Pt (space group Fm3̄m) by r²SCAN+rVV10 → crystal binding energy relative to isolated atoms 6.11 eV per atom [observed: cohesive energy = 5.852 eV per atom (0 K)]